Simulation summary

When Ga3AlSb4 (Pmm2) (-0.75% uniaxial strain along [010]) is calculated with PBEsol, the a-axis lattice constant is 4.341 angstrom, the lattice parameter b is 8.613 angstrom, the c lattice constant is 6.128 angstrom, the ρ is 5.242 g/cm³, the mean nearest-neighbor separation is 2.644 angstrom and the minimum first-shell distance around Sb is 2.639 angstrom.
We ran PBEsol on AlGaNP (No. 156) (under 3 GPa pressure) and found that its a-axis lattice constant is 3.477 angstrom, its c lattice constant is 11.54 angstrom, its ρ is 3.893 g/cm³, its mean nearest-neighbor separation is 2.054 angstrom, its minimum first-shell distance around Al is 1.882 angstrom and its distance from Al to its farthest first-shell neighbor is 2.318 angstrom.
We ran LDA on NbN (Fm-3m) and found that its a-axis lattice constant is 4.357 angstrom, its ρ is 8.584 g/cm³ and its mean nearest-neighbor separation is 2.179 angstrom. In experiments on it, a = 4.42 Å (rock salt) and the density is 8.4 g/cm³ (fcc, 298 K).
When ordered Hf0.75Zr0.25Mo2 (No. 160) is calculated with PBEsol, the a-axis lattice constant is 5.307 angstrom, the c lattice constant is 25.99 angstrom, the ρ is 10.96 g/cm³, the mean nearest-neighbor separation is 2.802 angstrom, the minimum first-shell distance around Hf is 3.100 angstrom and the distance from Hf to its farthest first-shell neighbor is 3.256 angstrom.
When ScTlCaN2 (No. 160) is calculated with PBEsol, the a-axis lattice constant is 3.403 angstrom, the c lattice constant is 23.32 angstrom, the ρ is 6.760 g/cm³ and the mean nearest-neighbor separation is 2.259 angstrom.
We ran PBEsol on ordered Hf0.5Ti0.5O2 (No. 4) and found that its a-axis lattice constant is 4.837 angstrom, its lattice parameter b is 4.935 angstrom, its c lattice constant is 5.085 angstrom, its ρ is 7.944 g/cm³, its mean nearest-neighbor separation is 1.959 angstrom and its β (conventional cell) is 90.08 deg. When Hf0.5Ti0.5O2 (Pbcn) is measured, the density is 7.21 g/cm³.
We ran PBEsol on TiBi2MgO6 (No. 148) (-3% equibiaxial strain in (0001)) and found that its a-axis lattice constant is 5.467 angstrom, its c lattice constant is 13.56 angstrom, its ρ is 8.320 g/cm³, its mean nearest-neighbor separation is 2.029 angstrom, its minimum first-shell distance around Ti is 1.944 angstrom and its distance from Ti to its farthest first-shell neighbor is 1.944 angstrom.
We ran PBEsol on NaMg4Sc (F-43m) (+2.4% uniaxial strain along [111]) and found that its a-axis lattice constant is 8.447 angstrom, its ρ is 1.821 g/cm³, its mean nearest-neighbor separation is 3.126 angstrom, its minimum first-shell distance around Sc is 3.471 angstrom, its distance from Sc to its farthest first-shell neighbor is 3.720 angstrom and its average transverse strain is -0.335 %.